According to r²SCAN+rVV10, Hg2GeSiAs4 (No. 82) has a volume of 24 Å³ per atom. According to DFT-r2SCAN, spiroffite (Mn2Te3O8) has a largest atomic moment of 4.10 μB, a magnetisation of 0.00 T and a lead of parallel spins over the best other order of -21 meV per magnetic atom. At the Boltzmann equation in r²SCAN level, In2O(PO4) (P-1) shows a share of the lattice thermal conductivity that is tunnelling between modes at 300 K by the Boltzmann equation in r2SCAN of 7.21 %, a ratio of the best direction's lattice thermal conductivity to the worst's at 300 K by the Boltzmann equation in r2SCAN of 1.67, a lattice thermal conductivity in r2SCAN at 300 K in the worst direction of 2.95 W/(m K), a mean width of the phonons, as a share of their frequency, at 300 K by the Boltzmann equation in r2SCAN of 2.12 % and a mean lattice thermal conductivity at 300 K by the Boltzmann equation in r2SCAN of 3.80 W/(m K). At the DFT-r2SCAN level, SrHfP2 (10-14) (No. 166) shows a work function of 3.7 eV.